DFT results

Formula; Symmetry; System; Method; Remark; Result
Sb4Sn3; R-3m, No. 166; (0001) facet; RPBE; relaxed again to a volume 9% larger than its try's; DFT (RPBE) adsorption energy for H* 0.52 eV
Al2C3Ti5 MAX phase; -; dilute Cl impurity; r2SCAN meta-GGA; -; "heat of solution of chlorine on the carbon sublattice -0.46 eV; heat of solution of chlorine on the carbon sublattice at the solubility limit 2.36 eV; misfit volume of substitutional chlorine on the carbon sublattice 7.6 Å³"
magnesium zirconate; R-3, No. 148; -; derived from a search for surface states (r2SCAN); may differ on a face or cut of like energy; surface-to-bulk band gap ratio (semilocal DFT) 100 %
dithallium tritelluride; C2/c, No. 15; (20-1) facet; r2SCAN+rVV10; -; γ_surf 0.37 J m-2
NbW; Cmmm, No. 65; -; r2SCAN+rVV10; -; net spin moment 0.00 μ_B/atom
BiIn2Te; R-3m, No. 166; (10-14) facet; r2SCAN+rVV10; -; WF 4.35 eV
Mg3Al2Se6; R3; -; r2SCAN+rVV10; -; E_f -1.22 eV per atom
BiGe15Hf24; Imm2, No. 44; dilute Bi impurity; r2SCAN meta-GGA; -; "dopant solution energy 0.96 eV; dopant solution energy at the solubility limit 0.96 eV; dopant relaxation volume 11.8 Å³; E_b (solute–vacancy) 0.67 eV"
glaserite-type O8Rb3V2Y; -; -; r2SCAN meta-GGA; -; "shear elastic modulus 26 GPa; Young modulus 66 GPa"
Ag8AuGe4Hg3S8Te8; P1, No. 1; -; r2SCAN+rVV10; -; net spin moment 0.00 μ_B/atom
HfGeO4; I41/amd; neutral O vacancy; r2SCAN with the RPA's correction; -; oxygen vacancy energy E_vac with the random-phase approximation (RPA) correction 4.20 eV
LaGeSbO6; P312; -; r2SCAN meta-GGA; -; "shear elastic modulus 64 GPa; Young modulus 169 GPa"
Mn5Ir; Cmmm; (021) surface; r2SCAN meta-GGA; -; γ_surf 1.97 J m-2
MgO10Ti5; P2_1, No. 4; -; r2SCAN+U; -; "shear elastic modulus 75 GPa; Young modulus 197 GPa"
F2OSn2; C2/m, No. 12; (110) facet; the study of adsorption in HSE06 (starting from r2SCAN+rVV10's structures); -; hybrid-DFT (HSE06) adsorption energy for *H 1.13 eV
Ba3F32La8Sr; Cm, No. 8; spin polarization neglected; PBE0; -; mass density 5.22 g cm⁻³